Compound  Case  Method  Remark  Result
non-crystalline Al₂SiO₅  one Ar atom, at one cell's lowest site, centred 2.48 Å from the nearest atom of the undisturbed glass, closest contact Ar to O 2.80 Å, at rest  r2SCAN+rVV10  a learned potential made the glass; bonds of the glass change; counted from a lower form of the glass  harmonic wavenumber of the guest with the glass held still (highest mode) 210 cm-1; harmonic wavenumber of the guest with the glass held still (2nd highest mode) 140 cm-1; harmonic wavenumber of the guest with the glass held still (3rd highest mode) 100 cm-1
hydrogenated amorphous silicon, with 10% H (modelled as H12Si108)  one NH3 molecule, at one cell's lowest site, centred 2.58 Å from the nearest atom of the undisturbed glass, closest contact H to H 1.88 Å, at rest  r2SCAN+rVV10  a learned potential made the glass; bonds of the glass change  harmonic wavenumber of the guest with the glass held still (highest mode) 3400 cm-1; harmonic wavenumber of the guest with the glass held still (2nd highest mode) 3380 cm-1; harmonic wavenumber of the guest with the glass held still (3rd highest mode) 3300 cm-1; harmonic wavenumber of the guest with the glass held still (4th highest mode) 1590 cm-1; harmonic wavenumber of the guest with the glass held still (5th highest mode) 1580 cm-1; harmonic wavenumber of the guest with the glass held still (6th highest mode) 1320 cm-1
hydrogenated silicon nitride glass (SiN:H, H atomic fraction 20%) represented by Si₄₄N₆₂H₂₆  one CO molecule, at one cell's bottleneck, in a ring of 9 Si and 9 N atoms, centred 1.87 Å from the nearest atom of the undisturbed glass, closest contact C to H 1.84 Å, at the transition state  r2SCAN+rVV10  the glass is a bond-switching model; for the intact gas, which may also react with the glass  harmonic wavenumber of the guest with the glass held still (highest mode) 2000 cm-1; harmonic wavenumber of the guest with the glass held still (2nd highest mode) 380 cm-1; harmonic wavenumber of the guest with the glass held still (3rd highest mode) 310 cm-1; harmonic wavenumber of the guest with the glass held still (4th highest mode) 240 cm-1; harmonic wavenumber of the guest with the glass held still (5th highest mode) 180 cm-1
organosilicate glass (SiCOH) with CH3/Si = 1/3 (Si₃₀C₁₀O₅₅H₃₀ model)  one Ne atom, at one cell's lowest site, centred 2.84 Å from the nearest atom of the undisturbed glass, closest contact Ne to H 2.84 Å, at rest  r2SCAN+rVV10  the glass is a bond-switching model  harmonic wavenumber of the guest with the glass held still (highest mode) 60 cm-1; harmonic wavenumber of the guest with the glass held still (2nd highest mode) 50 cm-1; harmonic wavenumber of the guest with the glass held still (3rd highest mode) 30 cm-1
a-SiO₂ with OH:Si = 1:6 (Si₃₆O₇₅H₆ cell)  one N2 molecule, at one cell's lowest site, centred 3.17 Å from the nearest atom of the undisturbed glass, closest contact N to O 3.05 Å, at rest  r2SCAN+rVV10  the glass is a bond-switching model  harmonic wavenumber of the guest with the glass held still (highest mode) 2500 cm-1; harmonic wavenumber of the guest with the glass held still (2nd highest mode) 120 cm-1; harmonic wavenumber of the guest with the glass held still (3rd highest mode) 100 cm-1; harmonic wavenumber of the guest with the glass held still (4th highest mode) 90 cm-1; harmonic wavenumber of the guest with the glass held still (5th highest mode) 80 cm-1; harmonic wavenumber of the guest with the glass held still (6th highest mode) 40 cm-1
densified non-crystalline SiO₂  one HF molecule, at one cell's bottleneck, in a ring of 10 Si and 10 O atoms, centred 1.87 Å from the nearest atom of the undisturbed glass, closest contact H to O 1.58 Å, at the transition state  r2SCAN+rVV10  the glass is a bond-switching model  harmonic wavenumber of the guest with the glass held still (highest mode) 3370 cm-1; harmonic wavenumber of the guest with the glass held still (2nd highest mode) 930 cm-1; harmonic wavenumber of the guest with the glass held still (3rd highest mode) 660 cm-1; harmonic wavenumber of the guest with the glass held still (4th highest mode) 340 cm-1; harmonic wavenumber of the guest with the glass held still (5th highest mode) 160 cm-1
amorphous Si4O5N2  one He atom, at one cell's bottleneck, in a ring of 7 Si, 1 N and 6 O atoms, centred 1.94 Å from the nearest atom of the undisturbed glass, closest contact He to O 2.20 Å, at the transition state  r2SCAN+rVV10  a learned potential made the glass  harmonic wavenumber of the guest with the glass held still (highest mode) 630 cm-1; harmonic wavenumber of the guest with the glass held still (2nd highest mode) 290 cm-1
PSG with a cation fraction P/(P + Si) of 1/9 (model Si₃₂P₄O₇₄)  one CO2 molecule, at one cell's lowest site, centred 2.64 Å from the nearest atom of the undisturbed glass, closest contact C to O 2.68 Å, at rest  r2SCAN+rVV10  the glass is a bond-switching model  harmonic wavenumber of the guest with the glass held still (highest mode) 2420 cm-1; harmonic wavenumber of the guest with the glass held still (2nd highest mode) 1360 cm-1; harmonic wavenumber of the guest with the glass held still (3rd highest mode) 630 cm-1; harmonic wavenumber of the guest with the glass held still (4th highest mode) 620 cm-1; harmonic wavenumber of the guest with the glass held still (5th highest mode) 190 cm-1; harmonic wavenumber of the guest with the glass held still (6th highest mode) 150 cm-1
amorphous hydrogenated silicon carbide (a-SiC:H) containing 42 at.% hydrogen (Si₄₀C₄₄H₆₀ model)  one triplet O2 molecule, at one cell's lowest site, centred 2.24 Å from the nearest atom of the undisturbed glass, closest contact O to H 2.32 Å, at rest  r2SCAN+rVV10  the glass is a bond-switching model; the search can miss sites where the gas takes an electron or reacts  harmonic wavenumber of the guest with the glass held still (highest mode) 1540 cm-1; harmonic wavenumber of the guest with the glass held still (2nd highest mode) 160 cm-1; harmonic wavenumber of the guest with the glass held still (3rd highest mode) 130 cm-1; harmonic wavenumber of the guest with the glass held still (4th highest mode) 110 cm-1; harmonic wavenumber of the guest with the glass held still (5th highest mode) 90 cm-1; harmonic wavenumber of the guest with the glass held still (6th highest mode) 80 cm-1
hydrogenated amorphous silicon carbon nitride (SiCN:H) with 21 at.% H (model composition Si₄₆N₃₂C₂₆H₂₈)  one CO2 molecule, at one cell's lowest site, centred 2.15 Å from the nearest atom of the undisturbed glass, closest contact O to H 2.18 Å, at rest  r2SCAN+rVV10  the glass is a bond-switching model; for the intact gas, which may also react with the glass  harmonic wavenumber of the guest with the glass held still (7th highest mode) 100 cm-1; harmonic wavenumber of the guest with the glass held still (8th highest mode) 80 cm-1; harmonic wavenumber of the guest with the glass held still (9th highest mode) 70 cm-1
amorphous Al2O3  one He atom, at one cell's lowest site, centred 2.54 Å from the nearest atom of the undisturbed glass, closest contact He to O 2.58 Å, at rest  r2SCAN+rVV10  a learned potential made the glass  harmonic wavenumber of the guest with the glass held still (highest mode) 320 cm-1; harmonic wavenumber of the guest with the glass held still (2nd highest mode) 250 cm-1; harmonic wavenumber of the guest with the glass held still (3rd highest mode) 200 cm-1
a-BN (sp²)  one NH3 molecule, at one cell's bottleneck, in a ring of 7 B and 7 N atoms, centred 1.29 Å from the nearest atom of the undisturbed glass, closest contact N to B 1.45 Å, at the transition state  r2SCAN+rVV10  the glass is a bond-switching model; bonds of the glass change; for the intact gas, which may also react with the glass; a lower path may be missing  harmonic wavenumber of the guest with the glass held still (7th highest mode) 1050 cm-1; harmonic wavenumber of the guest with the glass held still (8th highest mode) 920 cm-1; harmonic wavenumber of the guest with the glass held still (9th highest mode) 840 cm-1; harmonic wavenumber of the guest with the glass held still (10th highest mode) 490 cm-1; harmonic wavenumber of the guest with the glass held still (11th highest mode) 340 cm-1